Task: estimate the r2SCAN molecular dynamics result for one impact of a neutral 5 eV H atom on initially bare Si(100), with buckled dimers (p(2×2)), after adding 13.5 F per nm² (incident along the normal, aimed at a point 0.1 Å from the highest Si atom, on a line that passes 1.30 Å from F 0.8 Å above the top and 1.50 Å from F 0.6 Å above the top, slab at 0 K, depths below the host's highest atom, negative above it) (remark: one trajectory, not a mean).
Answer: potential energy change at 12.7 fs -0.14 eV, potential energy change at 14.8 fs 0.08 eV, potential energy change at 16.9 fs 0.24 eV, potential energy change at 19.1 fs 0.30 eV, potential energy change at 21.2 fs 0.29 eV and potential energy change at 23.4 fs 0.25 eV

Q: What does HSE give for the Y_Zr–P_Si complex in ZrSiO4 (space group I41/amd) (lowest-energy configuration for each charge state) (remark: not checked against measurements)?
A: The defect relaxation volume for q = 0 is 6.5 Å3, the biaxial strain coefficient of the formation energy, (001) plane, tensile strain positive, charge state q = 0 is -165 meV/% and the strain coefficient of the formation energy for uniaxial stress along [100], tension positive, charge state q = 0 is -79 meV/%.

Q: What does r2SCAN+rVV10 give for the etch step F2(g) → 2 F (together on 1 S) (F2 breaking its F-F bond) on monolayer WS2 (lateral cell size: 1.39 nm²)?
A: The dipole change Δμ per cell along the outward surface normal (adsorbed-product state minus starting surface) is -0.21 e Å.

Task: estimate the rev-vdW-DF2 result for Hf(HBr)(NH2)Br3 adsorbed on the Hf/N-terminated HfN(100) surface.
Answer: minimum adsorbate–surface Hf–N distance 2.15 Å, shortest Hf(adsorbate)–Hf(surface) bond length 3.17 Å, minimum adsorbate–surface Br–Hf distance 2.76 Å, minimum adsorbate–surface N–Hf distance 2.26 Å, d_max(Hf-Br) within the adsorbate 3.06 Å and d_Br–H of the adsorbed species 1.44 Å

Q: What does r2SCAN+rVV10 give for the reaction CaCl2(TMEDA)* + 2 H* (on O) → Ca vacancy holding 2 H + CaCl2(TMEDA)(g) (TMEDA = tetramethylethylenediamine) at a top Ca atom (originally bonded to 5 O) on clean CaO(100) slab (in-plane supercell area: 1.37 nm2) (remark: not checked against measurements; a state may be metastable)?
A: The energy required for desorption of the etch product is 3.30 eV.

Q: What does r2SCAN+rVV10 with HSE06 band edges + a hydrogenic model with r2SCAN's band mass give for F on S's site in galena (PbS) (space group Fm-3m) (in the growth that favours it most, with chemical potentials relative to the elements of -3.89 eV for F and -1.34 eV for S) (remark: not checked against measurements)?
A: The charge-state 0 formation energy (EF at the VB maximum) is 0.91 eV.

Q: What does RPBE ΔSCF on r2SCAN+rVV10 geometries give for a Cl atom (bonded to B, and to Co of the surface; one of 3 alike) of intact adsorbed BCl3 on pristine Co(0001) (adsorbed at a surface density of 1.19 × 10¹⁴ per cm²) (remark: not checked against measurements; at best metastable, as a reacted form is lower)?
A: The BE(Cl 2p3/2) + Φ(adsorbate-free surface) − BE(Cl 2p3/2, Cl bonded to B in BCl3 gas) is -2.83 eV.

Task: estimate the RPBE//rev-vdW-DF2 result for Ru(acac)2(CO)2* → Ru(acac)(CO)2* + acac* on Ru(0001)/B (23.9 B per nm²) (1.59 nm² cell, acac: acetylacetonate) (remark: the surface itself rearranges; the search may have missed a lower arrangement of the layer; only an estimate, as no saddle converged; the reactant is unbound in this method, so this means little).
Answer: barrier height from the adsorbed reactant to the transition state 2.40 eV

Task: estimate the harmonic transition-state theory on r2SCAN+rVV10//rev-vdW-DF2 result for SiClF* dissociation to SiCl* + F* over Si-terminated HfSi(210) (lattice constants b < c < a) (remark: the same calculation in rev-vdW-DF2 missed its lab check on barriers).
Answer: log10 of the forward rate constant in s⁻¹ at 200 °C 6.7, log10 of the forward rate constant in s⁻¹ at 300 °C 7.8, log10 of the forward rate constant in s⁻¹ at 400 °C 8.6 and log10 of the reverse rate coefficient in s⁻¹ per surface site at 300 °C, for unit coverages of the reacting species 6.6

Q: What does ωB97X-D3(BJ) give for the transition state of the gas-phase protolysis BCl(NH2)2 + NH3 → B(NH2)3 + HCl (singlet path)?
A: The r_H–Cl (forming bond) is 2.02 Å and the Mayer bond order of the forming H-Cl bond is 0.21.

Q: What does r2SCAN+rVV10 give for tetragonal (P42/nmc) HfO2 with Pr on 12.5% of the cation sites and compensating vacancies on 3.12% of the O sites (stress-free, one quasi-random Hf28Pr4O62 cell) (remark: this method missed its lab check; the polar phase is strongly distorted; the tetragonal cell is distorted, and is tetragonal only on average)?
A: The E − E_Pca2_1 is -10.7 meV per formula unit.

Q: What does r2SCAN+rVV10 on rev-vdW-DF2 geometries give for an ordered monolayer of the phosphonic acid C18H39O3P (R-PO(OH)2 → RPO3H* + ½ H2, R = octadecyl) on pristine Nb(110) (remark: not checked against measurements; a small difference, which magnifies errors)?
A: The ΔE per added molecule (3.72 → 4.34 molecules/nm², ΔE < 0 favorable) is -4.2 eV and the ΔE per added molecule (4.34 → 5.21 molecules/nm², ΔE < 0 favorable) is -4.8 eV.

Q: What does rev-vdW-DF2 give for the reaction NH* → H* + N* on Al/Cu-terminated θ-CuAl2(101) (remark: this method missed its lab check)?
A: The barrier height from the adsorbed reactant to the transition state is 1.30 eV.

Task: estimate the transition-state theory with Eckart tunneling on PW6B95-D3(BJ)//ωB97X-D3(BJ) result for the gas-phase formation of SiBrCl3 and BHBr2 from SiHCl3 and BBr3 via ligand exchange (remark: not checked against measurements).
Answer: log10 of the bimolecular rate constant in cm³/(molecule·s) at 100 °C (high-pressure limit) -29.0, log10 of the bimolecular rate constant in cm³/(molecule·s) at 200 °C (high-pressure limit) -26.0, log10 of the bimolecular rate constant in cm³/(molecule·s) at 300 °C (high-pressure limit) -24.1 and log10 of the bimolecular rate constant in cm³/(molecule·s) at 400 °C (high-pressure limit) -22.7

Task: estimate the r²SCAN result for the N_i–Ti_Hf complex in baddeleyite-type HfO2 (total magnetization (μB): 1 for q = 0, 0 for q = -1) (remark: one charge is never the lowest (negative U); the host also self-traps holes; such energies were too low in their lab check).
Answer: classical (Franck-Condon) emission energy for radiative hole capture at charge -1 0.50 eV and vertical optical ionization energy, hole to the valence band, initial charge state 0 3.26 eV

Q: What does r2SCAN ΔSCF give for an In atom (with a share of the trapped electrons; neighbours O at 2.10, 2.20, 2.33 and 2.42 Å; nearest metal In at 2.78 Å; 1.88 Å from the defect) at an O vacancy (charge 0; the missing O was bonded to 3 In and 1 Ga; nearest metals In at 1.9 Å, In at 2.1 Å, In at 2.3 Å, Ga at 2.9 Å and Zn at 3.3 Å) in amorphous In-Ga-Zn oxide (In:Ga:Zn = 3:1:2) (remark: not checked against measurements; a learned potential made the glass)?
A: The indium 3d core-level binding energy minus its mean value in the film without defects is -0.25 eV.

Task: estimate the r²SCAN result for an O atom (bonded to 1 In and 2 Ga; 2.26 Å from the defect) at an O vacancy holding one H (charge +1; as H on metal; the missing O was bonded to 3 Ga; nearest metals Ga at 1.5 Å, Ga at 1.9 Å, Ga at 3.4 Å, Ga at 3.6 Å and Ga at 3.6 Å) in amorphous indium-gallium oxide (1:5 In:Ga) (remark: not checked against measurements; a learned potential made the glass; includes a lasting rearrangement of the glass; without the cell's charged background, about 0.2 eV higher per unit of positive charge; with the core hole its sign may differ).
Answer: initial-state O 1s core-level binding energy shift relative to the O average in the defect-free film -0.17 eV and initial-state oxygen 1s core-electron binding energy minus that of the same atom without the defect -0.17 eV

Task: estimate the PBE0-D3(BJ)//ωB97X-D3(BJ) result for an intermediate of the gas-phase ligand exchange PtHCl(CO)2 + SiH4 → PtH2(CO)2 + SiH3Cl (singlet, whose only reacting bonds are the old Pt-Cl and the new Pt-H) (remark: not checked against measurements).
Answer: 298 K enthalpy referenced to the isolated reactants -2.3 kJ mol⁻¹

Task: estimate the transition-state theory on PBE0-D3(BJ) on r2SCAN+rVV10 geometries result for one He atom in Y2O3 in the amorphous state (remark: not checked against measurements; a learned potential made the glass; uncertain by an order of magnitude or more; a real film may be far more permeable; in some cells counted from a lower form of the glass).
Answer: decadic logarithm of the gas permeability coefficient in mol/(m s Pa), low-concentration limit, 25 °C, median of 5 model cells -37.7, decadic logarithm of the gas permeability coefficient in mol/(m s Pa), low-concentration limit, 200 °C, median of 5 model cells -28.8 and decadic logarithm of the gas permeability coefficient in mol/(m s Pa), low-concentration limit, 400 °C, median of 5 model cells -24.3

Q: What does ωB97X-D3(BJ) give for the gas-phase protolysis Ru(Me-amd)2(CO)2 + HCOOH → Ru(Me-amd)(HCOO)(CO)2 + HMe-amd (HMe-amd: N,N'-dimethylacetamidine, Me-amd: N,N'-dimethylacetamidinate)?
A: The entropy of reaction at 298 K and 1 bar is 12.5 J/(mol K) and the zero-point energy difference (products minus reactants) is 3.9 kJ mol⁻¹.

Task: estimate the r²SCAN result for a Sc_Si center in NiSi (space group Pnma).
Answer: Sc Bader charge 1.54 e, Sc magnetic moment 0 μB, Ω_rel 7.4 Å3, closest Sc-Ni contact 2.42 Å and closest Sc-Si contact 2.78 Å

Task: estimate the rev-vdW-DF2//r2SCAN+rVV10 result for the etch reaction LaCl3(s) + CF3COOH(g) → LaCl2(CF3COO)(g) + HCl(g) of bulk solid LaCl3 (space group P63/m) (remark: only r2SCAN+rVV10 has a lab check's verdict).
Answer: overall ΔE per removed atom 2.92 eV

Task: estimate the RPBE//rev-vdW-DF2 result for the reaction IrCp(CO)2* → Ir(CO)2* + (Cp)* on Ir(111) precovered with 7.4 O per nm² (periodic surface cell of 1.61 square nanometres) (remark: the barrier may be far too high, as the path may not begin at the reactant's lowest pose; DFT didn't follow the whole path; it binds differently on the clean surface).
Answer: change in transition-state energy from the clean surface, with both energies relative to the gas 2.33 eV

Task: estimate the r2SCAN+rVV10//rev-vdW-DF2 result for the reaction Si2H6* + Cl* -> SiH3SiH2* + HCl* on silicon-terminated NbSi2(10-12) precovered with 9.1 Cl/nm² (periodic surface cell of 1.53 square nanometres) (remark: the same calculation in rev-vdW-DF2 missed its lab check on clean surfaces' barriers; the surface itself rearranges; the layer rearranges into a lower form than its reference; the layer rearranges into a higher form than its reference, and a lower one may exist; an adsorbed state may be short-lived; the layer has a lower arrangement that the search missed; the barrier may be too high, as the path starts above the reactants' lowest state; the search may have missed a lower arrangement of the layer; may include a further rebuilding of the surface).
Answer: reverse activation barrier from the separately adsorbed products 0.99 eV